At the GW (G₀W₀@r2SCAN) level, BaCaSi in Pnma shows a calculated E$_g$^dir of 0.73 eV, a QP renormalization factor Z$_{VBM}$ of 0.70, a quasiparticle residue at the bottom of the conduction band of 0.73, a calculated band gap with SOC of 0.73 eV and a calculated min. direct gap (incl. SOC) of 0.73 eV.